compound; case; method; remark; result
clean copper (111) surface; "reaction Ru(tmm)(CO)3 → C7H5O3Ru* + H* (by C-H scission; Ru(tmm)(CO)3 = tricarbonyl(trimethylenemethane)ruthenium), 0.88 nm² cell"; optB88-vdW//r2SCAN+rVV10; not checked against measurements; reaction energy with the products still adsorbed, referenced to the separated reactants 0.21 eV
bare amorphous HfO2 surface; reaction Hf(MeCp)2Me(OMe) → Hf(MeCp)2(OMe)* + Me* (Hf(MeCp)2Me(OMe) = methoxo(methyl)bis(methylcyclopentadienyl)hafnium), 1.19 nm² cell; HSE06-D3(BJ)//r2SCAN+rVV10; "not checked against measurements; one patch of a glass that a learned potential made"; reaction energy with the products still adsorbed, referenced to the separated reactants -3.20 eV
bare Ru(0001); "reaction HfCl4 → HfCl3* + Cl* at a full inhibitor layer of 1-hexene (bound by BuCHCH2 → C6H11* + ½ H2; 4.4 per nm²), less one molecule per cell,, 1.57 nm² cell"; optB88-vdW//r2SCAN+rVV10; "not checked against measurements; the inhibitors move aside, over an unknown barrier"; reaction energy with the products still adsorbed, referenced to the separated reactants -0.96 eV
bare (100) face of TiN; "reaction [C5H7O2]* + Ru(cymene)(chd) → [C5H7O2]Ru(cymene)* + chd (Ru(cymene)(chd) = (1,3-cyclohexadiene)(p-cymene)ruthenium) at a full inhibitor layer of acetylacetone (enol) (bound by Hacac → C5H7O2* + ½ H2; 3.4 per nm²), less one molecule per cell,, 1.78 nm² cell"; r2SCAN+rVV10; "not checked against measurements; a spectator ligand has slipped on or left its metal"; reaction energy to the fully separated products, referenced to the separated reactants 2.37 eV
a-SiO2 slab with 4.1 surface OH per nm²; "reaction O-[C3H9Si]* + Ni(dmap)2 → O-Ni(dmap)* + [C3H9Si]dmap (Ni(dmap)2 = bis(1-dimethylamino-2-propoxo)nickel) at a full inhibitor layer of (dimethylamino)trimethylsilane (bound by SiMe3(NMe2) + H* → SiC3H9* + C2H7N; 2.8 per nm²), less one molecule per cell,, 1.45 nm² cell"; r2SCAN+rVV10; "not checked against measurements; its electronic state is in doubt; one patch of a glass that a learned potential made; the slab has a lower form"; reaction energy with the products still adsorbed, referenced to the separated reactants 1.29 eV